First-principles data

B2 CoSi, +1.2% (111) biaxial strain / PET-OMat-S (machine-learned potential) / lowest optical phonon at the zone centre (negative if imaginary) 238.1 cm⁻¹
cubic HfO2 (space group Fm-3m) / DFT-PBE / lowest optical phonon at the zone centre (negative if imaginary) 217.1 cm⁻¹